Calculations on pyrite-type SiN2 (-1.2% equibiaxial strain in (001)) with DFT (r2SCAN) yield a theoretical energy band gap of 5.86 eV.
Measurements on In0.5Al0.5P (alloy, F-43m) find a smallest direct gap of 2.61 eV (film, 6e+17 carriers per cm³, p-type cladding layer in laser structure, photoreflectance). With DFT (PBEsol), we obtain for ordered In0.5Al0.5P [R3m] (+1% equibiaxial strain in (11-20)) a theoretical energy band gap of 1.09 eV.